- Hf5N5SO (Cm): r2SCAN meta-GGA average distance from O to its 4 nearest neighbors 2.215 Å, average distance from S to its 4 nearest neighbors 2.570 Å